Computed values

Q: What does DFT (r2SCAN) give for DyWO4 (dysprosium tungsten oxide) in Cmmm?
A: The atomic volume is 13 Å3/atom.

Q: What does WC give for CsZnAs (cesium zinc arsenide) in P63/mmc?
A: The atomic volume is 30 Å3/atom.

Task: estimate the DFT (PBEsol) result for LaInO in P4/nmm.
Answer: atomic volume 23 Å3/atom

Q: What does PET-OMAD-S (machine-learned potential) give for La2YSnN (lanthanum yttrium tin nitride) in P4/mmm?
A: The atomic volume is 25 Å3/atom.

Q: What does PET-OMat-S (machine-learned potential) give for In6NP2As3 in P3m1?
A: The atomic volume is 26 Å3/atom.

Task: estimate the OFR2 result for KGeO6I in P312 (ε_[1-100] = -1.2%, uniaxial).
Answer: atomic volume 15 Å3/atom

Task: estimate the DFT (r2SCAN) result for Al2InNP2 in P3m1.
Answer: atomic volume 19 Å3/atom

Task: estimate the PET-OMat-S (machine-learned potential) result for TiCoS2 (titanium cobalt sulfide) in P-31m.
Answer: atomic volume 15 Å3/atom